When MoN3TiV in No. 44 is calculated with DFT-PBEsol, the formation enthalpy is -1.2 eV per atom. When Ge3N3P5Sn3 in No. 174 is calculated with RPBE, the computed E_gap is 0.0 eV. We ran DFT-PBEsol on C2SiW in No. 186 (uniaxially strained by +3% along [11-20]) and found that its N(E) within ~0.2 eV of E_F is 0.347 states/eV per atom. We ran DFT-PBE on BaH2 in No. 225 and found that its computed direct gap E_g,dir is 2.107 eV. When Hf3S5Se3Zr in No. 8 (+0.5% biaxial strain parallel to (100)) is calculated with PBE+D3(BJ), the hole effective mass (harmonic mean over directions) is 0.365 m₀, the total energy per atom referenced to zero strain is 0.571 meV per atom and the avg. in-plane stress (+ = tension) is 0.774 GPa. When AlAs2I2Ta in No. 6 (1 GPa) is calculated with PBE+D3(BJ), the V/N is 25 Å³/atom. We ran DFT-PBE on BiSe2Tl in No. 166 and found that its formation enthalpy is -0.5 eV per atom. We ran WC on NiAs-type CrTe (uniaxially strained by +2% along [11-20]) and found that its N(E) within ~0.2 eV of E_F is 0.483 states/eV per atom, its average electron speed at the Fermi level is 3.777 10⁵ m/s, its spin polarization near E_F is 59.44 % and its largest local magnetic moment (spin contribution) is 3.744 Bohr magnetons. As measured, unstrained CrTe (NiAs type, P63/mmc) has an ordered moment of 2.45 μB (for Cr). When ZrI4 in P-43m (-1% biaxial strain in the (001) plane) is calculated with CHGNet 0.3.0+D3(BJ) (machine-learned potential), the V/N is 45 Å³/atom. We ran DFT (r2SCAN) on Ga3N4Y in No. 65 and found that its Fermi-level density of states is 0.009 states/eV per atom. When lithiophilite (LiMnO4P) (-2.4% biaxial strain parallel to (001)) is calculated with DFT-PBE, the computed E_gap is 2.0 eV. We ran SevenNet-0 (machine-learned potential) on In3O6Sc in No. 155 and found that its compression modulus is 156 GPa.